DFT results

formula	symmetry	system	theory	result
hexagonal GST225	P3̄m1	n-type conduction	HSE06 + spin-orbit coupling	Seebeck coefficient at 300 K (doping 1e+18 per cm³) -310 μV/K; Seebeck coefficient at 300 K (doping 1e+19 per cm³) -169 μV/K; Seebeck coefficient at 300 K (doping 1e+20 per cm³) -68 μV/K; Seebeck coefficient at 300 K (doping 1e+21 per cm³) -60 μV/K
Sr₆YCr(BO₃)₆	R3̄	-	r2SCAN+U and HSE06	strongest infrared line 1196 cm-1; strongest infrared line's intensity 7678 km/mol; total infrared intensity 24489 km/mol; highest polar longitudinal frequency 1351 cm-1